{"formula": "WSn4Ti15O40", "sg": "P-1, No. 2", "xc": "r2SCAN meta-GGA", "crystallographic density Dx [g/cm³]": 5.16, "energy above the convex hull of competing phases [meV per atom]": 41, "cohesive energy [eV atom⁻¹]": 6.35, "D(EF) [per eV per atom]": 0.13}
{"formula": "osmium diboride(10-10) slab", "sg": "P6_3/mmc, No. 194", "case": "slab: large", "xc": "r2SCAN meta-GGA", "r²SCAN ΔE_ads(H) [eV]": -0.89, "r²SCAN ΔE_ads(S) [eV]": -1.49, "r2SCAN-calculated ΔΔE_ads(H − S) [eV]": 0.60}
{"formula": "InMoP3O12(11-20) slab", "sg": "R-3, No. 148", "xc": "r2SCAN meta-GGA", "specific surface energy [J/m^2]": 0.90}
{"formula": "YSbSi2As8Te6", "sg": "P-1", "case": "(10-2) surface", "xc": "r2SCAN meta-GGA", "specific surface energy [J/m^2]": 0.37}